At the SOGGA level, Fe2P-type Pd2Ge shows a ΔH_f of -0.61 eV per atom. At the DFT-r2SCAN level, Sr2PdAg [Fm-3m] shows a ΔH_f of -0.40 eV per atom. According to DFT (LDA), CaLaAgSe3 [P21/m] (remark: doubtful: it includes the strain energy of another functional's geometry) has a ΔH_f of -1.48 eV per atom. According to DFT-r2SCAN, Nb2V2S5Te3 [Pm] (remark: doubtful: it includes the strain energy of another functional's geometry) has a ΔH_f of -0.89 eV per atom. According to rev-vdW-DF2, a freestanding sheet of NaOsOCl4 [C2/m] (1 layer) has a ΔH_f of -1.04 eV per atom. According to DFT-r2SCAN, Na4SnSe4 [P-421c] has a ΔH_f of -1.10 eV per atom. According to PET-OMat-S (machine-learned potential), HfZr4Ag [P4/mmm] has a ΔH_f of -0.03 eV per atom. At the DFT (LDA) level, Y4NiPd3Si2 [Cm] (remark: doubtful: it includes the strain energy of another functional's geometry) shows a ΔH_f of -0.87 eV per atom. According to DFT-HSE06, LaCrCl5F [I4mm] has a ΔH_f of -2.17 eV per atom. According to DFT (LDA), SrPb4S5 [Immm] (remark: doubtful: it includes the strain energy of another functional's geometry) has a ΔH_f of -1.10 eV per atom. At the DFT-PBEsol level, La3Al4 [Immm] shows a ΔH_f of -0.36 eV per atom. According to DFT-r2SCAN, ZrTi6Sn4 [R-3m] has a ΔH_f of -0.44 eV per atom. At the r2SCAN+rVV10 level, AlNbO4 (aluminum niobate) [C2/c] shows a ΔH_f of -3.09 eV per atom. According to DFT-r2SCAN, Zr4Ta3Nb4VN4 [I4mm] has a ΔH_f of -0.95 eV per atom. At the HSE06+D3(BJ) level, Hf2TiSe4Te2 [C2/m] (remark: doubtful: it includes the strain energy of another functional's geometry) shows a ΔH_f of -1.23 eV per atom. According to DFT-r2SCAN, Li2IrCl6 (lithium hexachloroiridate(IV)) [R-3] (remark: doubtful: it includes the strain energy of another functional's geometry) has a ΔH_f of -1.28 eV per atom.